- AlGa3Te10 (space group Cm): evGW0@r²SCAN calculated bandgap energy 1.5 eV
- Pb4SnS4Se (space group Cm), (010) surface, 8.4 Å film: GGA-PBEsol electron affinity χ 3.4 eV
- Bi2Sb4S3Te6 (space group Cm), freestanding sheet, 1 monolayer: r²SCAN+D3(BJ) (remark: doubtful) ionization potential (IP) 5.3 eV
- (001)-oriented RuNb2Ta2 surface (space group I4/mmm), 16.3 Å thin film: AM05 density of states N(E) averaged over approximately E_F ± 0.2 eV 1.310 states/eV per atom
- UCoO4 (space group Imma), Cr substituting for Co, 1 in 4: GGA-PBEsol (remark: doubtful) maximum atom-resolved spin moment 2.582 μB
- (100)-oriented CaCs2Cl2I2 surface (space group I4/mmm), 5.4 Å thin film: r²SCAN electron affinity χ 1.1 eV
- (10-10)-oriented Al6CoGe2 surface (space group P-62m), 11.5 Å thin film: HISS (remark: doubtful: it includes the strain energy of another functional's geometry) surface energy σ 0.8 J/m²
- Ni3Ge, (100) slab, ~9 Å thick: HSE work function 4.7 eV
- AgAuPdSn (space group F-43m): r²SCAN atomic volume 18 Å3/atom
- (100)-oriented Mo8V3 surface (space group C2/m), 14.1 Å thin film: BEEF-vdW work function 4.5 eV
- IrCaNaH6 (space group F-43m), neutral missing Ir atom, cell size N_atoms = 72: r²SCAN (remark: doubtful: the moment doesn't fit the electron count, so bands are partly filled on this k-mesh) total spin moment m_s of the cell 0.852 μB, maximum atom-resolved spin moment 0.031 μB
- Cd6SSe2Te3 (space group Cm): MACE-MPA-0 (machine-learned potential) G_Hill 13.07 GPa, E_Hill 35.09 GPa, Voigt-Reuss-Hill Poisson ratio ν_VRH 0.342
- Al2ZnCu3 (space group Imma): r²SCAN atomic volume 13 Å3/atom
- Ga6NSb3As2 (space group Pm): r²SCAN calculated bandgap energy 0.0 eV
- Y2CN2O2 (space group P-3m1): MACE-MPA-0 (machine-learned potential) formation energy from the elements -2.3 eV/atom
- Cu2YMg (space group Fm-3m): r²SCAN atomic volume 18 Å3/atom
- (001)-oriented PtIr surface (space group I41/amd), 3.9 Å thin film: r²SCAN+SOC calculated bandgap energy 0.0 eV
- (111)-oriented NpCs2Br6 surface (space group Fm-3m), 19.0 Å thin film: PBEsol+U+D3(BJ) maximum atom-resolved spin moment 3.195 μB
- (11-20)-oriented Sn2Si7C surface (space group R3m), 5.8 Å thin film: r²SCAN density of states N(E) averaged over approximately E_F ± 0.2 eV 0.286 states/eV per atom
- CoAuCu4Sn6 (space group P-3m1), (10-10) surface, 3.5 Å film: GGA-PBEsol (remark: doubtful) maximum atom-resolved spin moment 0.797 μB
- Heusler ScPd2Sn (space group Fm-3m), (110) surface, 11.5 Å film: LDA work function 4.2 eV
- RhHfSi, (100) slab, ~13 Å thick, outermost Hf replaced by Nb: r²SCAN magnetic moment per atom 0.1 μB/atom
- CuRbO (space group I4/mmm), Sr atom occupying a Rb lattice site, substitution level 1/12: r²SCAN lattice constant a 9.417 Å, unit cell dimension c 5.797 Å, ⟨d_NN⟩ (dopant site, 4-fold coordination) 2.507 Å, relative variation of the volume per atom -1.663 %
- LiMgN (space group F-43m), (110) surface, 8.8 Å film: GGA-PBEsol electron affinity χ 2.8 eV